First-principles data

| compound | symmetry | system | method | remark | result | observed |
|---|---|---|---|---|---|---|
| SrAuAs | P-6m2 | on the lattice of SrAuP | DFT-LDA | - | computed band gap 0.0 eV | - |
| mercury(II) oxide (HgO) | P3221 | - | evGW0@r2SCAN | - | computed band gap 2.3 eV | HgO (montroydite, Pnma): band gap = 1.9 eV |
| W2IrPt | Pmm2 | - | r2SCAN+SOC | - | volume 15 Å³ per atom | - |
| stannite Cu2ZnSiTe4 | - | - | r²SCAN | - | computed smallest direct gap 0.578 eV | band gap = 1.47 eV (tetragonal) |
| NiWF6 | R-3 | - | r²SCAN | - | computed band gap 0.6 eV | - |
| titanium dioxide (TiO2) | I4/mmm | - | r²SCAN | - | energy of formation -3.2 eV per atom | TiO2 (phase not stated): formation enthalpy = -3.25 eV/atom (298 K) |
| Au2PbSb2 | C2/m | - | GGA-PBEsol | - | lattice constant a 7.194 Å; lattice constant b 4.162 Å; lattice constant c 8.520 Å; density 11.45 g/cm³; mean distance to the nearest neighbour 2.814 Å; mean distance from Pb to its 6 nearest neighbours 2.939 Å | - |
| Ga4InSb5 | Imm2 | - | GGA-PBEsol | - | shear modulus (Hill average) 27.81 GPa; Young's modulus (Hill average) 70.20 GPa; Poisson's ratio (Hill average) 0.262; Vickers hardness (empirical estimate) 4.199 GPa; longitudinal speed of sound in a polycrystal 3.922 km/s; transverse speed of sound in a polycrystal 2.227 km/s | - |
| Ga2PSb | Pmn21 | - | GGA-PBEsol | without LO-TO splitting | top optical phonon 348 cm⁻¹ | - |
| Hg2Ag3 | C2/m | - | GGA-PBEsol | - | volume 18 Å³ per atom | - |
| PdRuGe | P63/mmc | - | r²SCAN | - | density 10.85 g/cm³; mean distance to the nearest neighbour 2.549 Å; lattice constant a 4.279 Å; lattice constant c 5.409 Å; mean distance from the Ru site to its 10 nearest neighbours 2.690 Å | - |
| CrIr3 | Pm-3m | +1.5% biaxial strain in the (110) plane, other dimensions held | r²SCAN | - | net moment 0.3 μB per atom | - |